DFT results

| formula | symmetry | case | method | remark | result |
|---|---|---|---|---|---|
| Zr₂TiSe₃Te₃ | Cm | - | r²SCAN+D3(BJ) | - | formation energy from the elements -1.22 eV per atom |
| BaVSn2F8 | P-1 | (010) surface, 16.5 Å film | PBEsol | - | ionisation energy 2.69 eV |
| Cd₂Hg₄STe₅ | P3m1 | neutral tellurium vacancy (site 3 of 5), 36-atom cell, from the pure elements | r²SCAN | - | E_f 2.68 eV |
| Al5P4As | Cm | neutral Al vacancy (site 1 of 5), 50-atom cell | r²SCAN | doubtful: the run may have ended in a false, metastable or unconverged electronic or spin state | net spin magnetisation per cell 1 Bohr magnetons; max. atomic spin moment m_s 0.383 Bohr magnetons |
| BeMg₂ZnS₄ | C2 | - | PBEsol | doubtful: it relaxed to a cell whose proportions differ from the given one's by over 8% | V/N 19.3 Å³/atom |
| In₃GaB₄As₆Sb₂ | P1 | - | LDA+SOC | - | computed E_g 0.00 eV |
| YNi₂Cu | R-3m | (11-20) facet, 6.1 Å film | PBEsol | - | workfunction 4.20 eV |
| Pb₃SnSSe₃ | Cm | (010) facet, 8.5 Å film | PBEsol | - | CBM depth below vacuum 3.62 eV |
| ScNi6Ge4 | P-6m2 | Bi substituting for Ge (9-fold site), 1 in 12 | PBEsol | doubtful: the average over energy may be far from the value at the Fermi level itself, and can even change the other way | electronic DOS in a window of about ±0.4 eV centered on the Fermi energy 0.530 states/eV per atom |
| BaFeTeO₆ | P312 | - | SCAN+rVV10 | - | max. atomic spin moment m_s 1.719 Bohr magnetons |
| TiMnIrZn | F-43m | (110) facet, 6.3 Å film | r²SCAN+rVV10 | doubtful | workfunction 4.68 eV |
| V2Ti2MoC5 | R3m | neutral C vacancy (site 2 of 5), 40-atom cell, from the pure elements | HSE06 | doubtful: it includes the strain energy of another functional's geometry | E_f -0.26 eV |